According to SevenNet-l3i5 (machine-learned potential), a neutral Si vacancy (next to 4 Ni) in CoNi4Si10 (Immm) (30-atom cell, from the pure elements) has a defect formation energy of 0.61 eV.

According to DFT (r2SCAN), neutral antisite Ti on the Ga sublattice in Hf3Ti2Ga3 (P63/mcm) (32-atom cell) (remark: doubtful: the average over energy may be far from the value at the Fermi level itself, and can even change the other way) has a near-Fermi-level density of states (DOS, window half-width ≈ 0.4 eV) of 0.815 states/eV per atom.